First-principles data

- β-Si3N4 (P6_3/m, #176), boron substituting for silicon neighboring carbon substituting for silicon (B_{Si}–C_{Si}), charge +1, Cs symmetry, local vibrational mode: the 2nd highest of 4 found about its light atoms: r2SCAN (remark: further local modes may be missing) harmonic vibrational frequency shift on substituting ¹³C for the defect's ¹²C -28.6 cm-1